trigonal hafnium zirconium titanium nitride (Hf2ZrTiN4) in P3m1, #156, S-for-N substitution (S_N) (next to 6 Hf), 1/16 substitution by HSE (remark: doubtful) → substitution energy E_sub 2.75 eV
Sn2S3 (tin sesquisulfide), Sb-for-S substitution (Sb_S) (2-fold site) in a sheet, 1/18 substitution by r2SCAN+D3(BJ) → substitution energy E_sub 1.81 eV
thortveitite-type manganese pyrophosphate in C2/m, #12, Fe-for-Mn substitution (Fe_Mn), 1/8 substitution by r2SCAN+rVV10 (remark: not the ground state) → substitution energy E_sub 1.69 eV
TaNb2MoCo8 in P3m1, Ir substituting for Co (site 2 of 4), 1 in 24 by BEEF-vdW (remark: doubtful: it includes the strain energy of another functional's geometry) → substitution energy E_sub -0.38 eV